Computed values

formula; case; method; remark; ionization potential [eV]
GeInSbSe4; sheet; LDA; doubtful; 5.54
Cr2F3Cl3; sheet, in-plane uniaxial ε = +0.8%, ⊥ shortest lattice translation; PBE; doubtful; 6.30
ordered SnS1.5Se0.5; sheet, strained +3% along both in-plane axes; PBEsol; doubtful; 6.47
ordered SnS0.5Se0.5; sheet; PBEsol; doubtful: the k-points may have missed a band edge, or a crossing of bands; 4.28
AuAlSe2; sheet; PBE; doubtful; 5.23
SnNBr; sheet; HSE06; -; 7.05
Bi2SSeTe; sheet; PBE; doubtful; 5.90
ordered W0.5Mo0.5S2; sheet, in the unit cell of WMoSe4; PBEsol; -; 5.67
MoTe2; sheet; HSE06@PBE; -; 4.96
germanium monosulfide; sheet; TPSS; -; 4.53
ordered BiSbSe1.5Te0.5S; sheet; PBE; doubtful; 5.63
MoSeTe; sheet, +1% biaxial strain in its plane; HSE06@PBE; doubtful; 5.59
CuGaBr4; sheet; HSE06; -; 6.32
gallium(II) sulfide; sheet, in-plane uniaxial ε = +3%, ⊥ shortest lattice translation; PBE; -; 6.20
indium(I) bromide; sheet; revPBE; -; 5.11
ordered Mo0.25W0.75Te2; sheet; PBEsol; -; 4.81